Computed values

Task: estimate the GGA-PBEsol result for a neutral vacant Hf site (site 2 of 2) in monoclinic Hf3CN2 (space group C2/m) (supercell of 30 atoms).
Answer: average DOS within approximately ±0.4 eV of the Fermi level 0.207 states/eV per atom

Task: estimate the PW91 result for the (100) surface of NbAsP (space group C2/m) (16.1 Å film) (remark: doubtful: it includes the strain energy of another functional's geometry).
Answer: γ_surf 1.5 J m-2